r²SCAN+rVV10 gives InSiS3 (space group P-31m) a formation energy of -0.73 eV per atom.
r²SCAN gives VFeRuAl (space group F-43m) (600 K) a frequency below which heat is carried (50%) of 131 cm-1 and a frequency below which heat is carried (90%) of 275 cm-1.
PBEsol on HSE06 bands + SOC predicts that electron carriers in TeSe5 (space group C2) (remark: The mobility isn't shown to be converged with the carriers' mesh of wavevectors) has an effective density of states at 300 K of 0.53 ×10¹⁹ per cm³, a modelled Seebeck coefficient at 1e18 per cm3 at 300 K of -340 μV/K, a modelled highest power factor at 300 K of 13 μW/(cm K²), an electronic permittivity of 12.4, a static permittivity of 15.3 and a highest phonon energy of 30 meV.
r²SCAN+U gives LaMn3Cr4O12 (space group Im-3) a formation energy of -2.48 eV per atom.
HSE06 + SOC gives Y2GeNbN5 (space group Cmc21) a undoped conductivity over relaxation time (600 K) of 0.00010 ×10¹⁸ per Ω m s and a undoped conductivity over relaxation time (900 K) of 0.0068 ×10¹⁸ per Ω m s.
r²SCAN gives PbBiO(PO4) (space group P-1) a static dielectric constant of 20.8.
r²SCAN+rVV10 and r²SCAN gives Cd3Te2S (space group P3m1) (remark: signs depend on the cell's orientation) a piezoelectric strain coefficient (d15) of 4.5 pC/N, a piezoelectric strain coefficient (d22) of 1.9 pC/N, a piezoelectric strain coefficient (d31) of 1.6 pC/N and a piezoelectric strain coefficient (d33) of -4.6 pC/N.
r²SCAN + SOC predicts that Zr3Ni4Bi2Sb2 (space group I-42m) (remark: The undoped crystal's own electrons and holes change the coefficient by 10 μV/K or more up to 10¹⁸ per cm³ at 600 K and up to 10¹⁹ at 900 K, and the second set's often at heavier doping and lower temperature too. Those values, of which some even have their sign reversed, hang on the gap, and on giving electrons and holes the same relaxation time. HSE06 gives these bands a gap of 0.59 eV) has a undoped carriers of each sign (300 K) of 7.1e+14 per cm³, a undoped carriers of each sign (600 K) of 5.3e+17 per cm³ and a undoped carriers of each sign (900 K) of 7.1e+18 per cm³.